DFT results

Q: What does r2SCAN give for hexagonal LaO3Sr2 in P6_3/mmc?
A: The largest local moment is 0.25 μB, the magnetization is 0.00 T and the energetic preference for ferromagnetism over the lowest-lying alternative ordering is -8 meV per magnetic atom.

Q: What does r2SCAN+U give for triclinic Ni2O6W in P-1 (remark: the magnetic order is undecided)?
A: The largest local moment is 1.70 μB, the magnetization is 0.12 T, the Fermi-level spin polarization magnitude is 100 % and the energetic preference for ferromagnetism over the lowest-lying alternative ordering is 0.0 meV per magnetic atom.